DFT results

We ran r²SCAN on α-Ga2O3 (R-3c) with Ta on 6.25% of the Ga sites (2.6×10²¹ cm⁻³) (periodic array of neutral dopants, at the undoped r2SCAN lattice, no spin-orbit coupling) (remark: not checked against measurements; dopant states pin the Fermi level, so the carrier count is an estimate) and found that its mean energy of the third-lowest majority-spin Ta d level in the conduction band above the valence band edge is 5.48 eV, its bottom of the third-lowest majority-spin Ta d level in the conduction band (above the valence band edge) is 5.44 eV, its top of the third-lowest majority-spin Ta d level in the conduction band (above the valence band edge) is 5.54 eV, its third-lowest majority-spin Ta-d level occupancy in the conduction band is 0.0 % and its share on Ta of the third-lowest majority-spin Ta d level in the conduction band is 75 %.

When α-phase Ga$_2$O$_3$ (space group R-3c) with 3.12% of the Ga atoms replaced by Ta (1.3×10²¹ cm⁻³) (periodic array of neutral dopants, undoped r2SCAN lattice, site symmetry 1, no SOC) is calculated with TASK on r2SCAN geometries (remark: not checked against measurements; another form is close in energy, and other methods may prefer it; dopant states pin the Fermi level, so the carrier count is an estimate), the mean energy of the third-lowest majority-spin Ta d level in the conduction band above the valence band edge is 5.99 eV, the bottom of the third-lowest majority-spin Ta d level in the conduction band (above the valence band edge) is 5.95 eV, the top of the third-lowest majority-spin Ta d level in the conduction band (above the valence band edge) is 6.01 eV, the third-lowest majority-spin Ta-d level occupancy in the conduction band is 0.0 % and the share on Ta of the third-lowest majority-spin Ta d level in the conduction band is 71 %.